Calculated properties

Within r2SCAN, BaScGeF (P4/nmm) is found to have a volume of 25.3 Å³/atom.
Ti2TaNbCu8 (C2/m) (-2% biaxial strain in the (010) plane) was studied in PET-OMAD-S (machine-learned potential), where its volume equals 12.7 Å³/atom.
NaLiO2 (P-6m2) was studied in AFQMC, where its cohesive energy equals 3.256 eV/atom.
Mo2Si3C5 (R3m) (+2% biaxial (0001) strain at constant perpendicular cell length) was studied in PBEsol+DMFT, where its largest lasting moment of a d shell in the paramagnet equals 0.251 μB, its largest instantaneous moment of a d shell equals 1.751 μB and its mass enhancement of the quasiparticles equals 1.201.
Within HSE06, Sn3As4 (P-43m) (remark: doubtful: it includes the strain energy of another functional's geometry) is found to have a formation energy of -0.06 eV/atom.
Within PBEsol, KRbLaAsSe4 (P2/m) is found to have a formation energy of -1.11 eV/atom.
Within optB88-vdW, Cr3Si (Fm-3m) (remark: doubtful) is found to have a density of states within about 0.2 eV of the Fermi level of 0.844 states/eV per atom, a mean Fermi velocity of 2.597 10⁵ m/s, a spin polarisation near the Fermi level of -7.82 % and a largest spin moment on one atom of 0.975 μB.
SrLaAg2As2 (P-3m1) was studied in PBEsol, where its density of states within about 0.2 eV of the Fermi level equals 0.389 states/eV per atom, its shear modulus (Hill average) equals 35.42 GPa, its Young's modulus (Hill average) equals 90.25 GPa, its elastic constant C11 equals 140.3 GPa, its elastic constant C12 equals 54.77 GPa and its elastic constant C13 equals 42.74 GPa.
Within BEEF-vdW, YZrSnC (P-6m2) is found to have a formation energy of -0.71 eV/atom.
MgHg2Pb2S5 (Imm2) was studied in PBEsol+D3(BJ), where its hole mass (harmonic mean over directions) equals 0.895 m_e.
CsCuC2 (P42/mmc) was studied in PBEsol, where its static dielectric constant equals 7.3.
Within HSE06, Ge3C (P63mc) is found to have a computed band gap of 0.00 eV.